Simulation summary

compound; functional; remark; total magnetic moment (spin only) in charge state -1 [μB]; Bi–Se bond length to the nearest neighbor (q = -1) [angstrom]; height of the Bi atom above the outermost atomic plane (q = -1) [angstrom]; Bader partial charge on the Bi atom, cell charge -1 [e]
Bi adatom on a freestanding 1T-phase HfSe₂ monolayer; HSE; such sites, shapes and spins missed their lab check; 0.0; 2.75; 1.27; 0.11